First-principles data

formula; space group; system; functional; RPA energy difference (half-Heusler minus reference structure) [meV/atom]; absolute RPA energy difference from the half-Heusler structure [meV/atom]
NaCaSb; P4/nmm; type: half-Heusler; the RPA on a second structure type (on r2SCAN's orbitals); -6; 6